Simulation summary

HSEsol run on In6P4SbAs [C2] finished: calculated energy band gap = 0.60 eV
HSE06 run on Mg₂SiSe₆S, two-dimensional structure, +1.5% in-plane biaxial strain (remark: doubtful: the cells may differ in a second way, such as a distortion that only some of them made, so their differences needn't come from the stated change) finished: calculated energy band gap = 1.77 eV